{"compound": "Sc5SnTe5", "space_group": "C2/m", "method": "SevenNet-l3i5 (machine-learned potential)", "lowest q = 0 optical phonon frequency ν_opt (minus sign if imaginary) [1/cm]": 37.85}
{"compound": "trigonal Ag₂Pd₇", "space_group": "P-31m", "method": "DFT-HSE06", "computed energy band gap [eV]": 0.00}
{"compound": "V5MoFe4", "space_group": "P4/mmm", "system": "(110) surface, 8.2 Å film", "method": "DFT-PBEsol", "vacuum work function [eV]": 4.70}
{"compound": "orthorhombic TiGeO₄", "space_group": "Pmmm", "system": "N substitutional on O (next to 3 Ge), x_N = 12.5%", "method": "DFT-HSE06", "lattice parameter a [angstrom]": 2.919, "b-axis lattice constant [angstrom]": 6.414, "lattice parameter c [angstrom]": 6.394, "average of the 3 shortest interatomic distances from the doping site [angstrom]": 1.952, "volume change per atom [%]": 1.653}
{"compound": "rhombohedral Ga₄Cu₂NiSr", "space_group": "R-3m", "method": "DFT-r2SCAN", "formation enthalpy [eV per atom]": -0.30}
{"compound": "tetragonal Rh₂LaB₂N", "space_group": "I4/mmm", "system": "Cl substitutional on N, site fraction 1/5", "method": "DFT-r2SCAN", "lattice parameter a [angstrom]": 3.910, "lattice parameter c [angstrom]": 10.34, "average of the 2 shortest interatomic distances from the doping site [angstrom]": 2.347, "volume change per atom [%]": 4.755}
{"compound": "tetragonal Ag₂YSi₂", "space_group": "I4/mmm", "system": "neutral Si self-interstitial, 25-atom supercell, elemental reference states", "method": "DFT-HSE06", "remark": "doubtful: it includes the strain energy of another functional's geometry", "formation energy E_f [eV]": 3.57}
{"compound": "hexagonal Al₃Pd₂Sc₃Si (10-10)", "space_group": "P-62m", "system": "film 6.1 angstroms in thickness", "method": "WC", "remark": "doubtful", "D(E) averaged from about 0.2 eV below to about 0.2 eV above EF [states/eV per atom]": 0.790}
{"compound": "IrRh7", "space_group": "Fm-3m", "system": "neutral Ir vacancy, 32-atom cell, Rh-rich", "method": "DFT-r2SCAN", "formation energy E_f [eV]": 1.62}
{"compound": "orthorhombic VTaSi", "space_group": "Pnma", "system": "Ga substitutional on Si, site fraction 1/8", "method": "TASK", "D(E) averaged from about 0.4 eV below to about 0.4 eV above EF [states/eV per atom]": 0.357}
{"compound": "monoclinic PtRh₂LaB", "space_group": "P2/m", "system": "Y substitutional on La, site fraction 1/6", "method": "DFT-r2SCAN", "D(E) averaged from about 0.4 eV below to about 0.4 eV above EF [states/eV per atom]": 0.214}
{"compound": "triclinic Hg₃Cd₄S₆Se", "space_group": "P1", "system": "Sb substitutional on S (site 6 of 6), site fraction 1/12", "method": "r2SCAN+D3(BJ)-ATM", "remark": "doubtful", "M_tot per cell [μ_B]": 0.330, "largest atomic spin magnetic moment [μ_B]": 0.077}
{"compound": "orthorhombic Al₂Cu₂NbTa", "space_group": "Amm2", "method": "r2SCAN+SOC", "remark": "doubtful: the average over energy may be far from the value at the Fermi level itself, and can even change the other way", "D(E) averaged from about 0.4 eV below to about 0.4 eV above EF [states/eV per atom]": 0.650}
{"compound": "La2PtCuGe4", "space_group": "Amm2", "system": "(010) surface, 10.9 Å film", "method": "N12", "vacuum work function [eV]": 3.39}
{"compound": "Cu2CdGeSTe3", "space_group": "Cm", "method": "MACE-MPA-0 (machine-learned potential)", "atomic volume [Å³/atom]": 27.3}
{"compound": "Ni₃Nb", "system": "(001)-oriented slab, ~14 Å thick, outermost Nb replaced by Ta", "method": "SOGGA", "computed energy band gap [eV]": 0.00}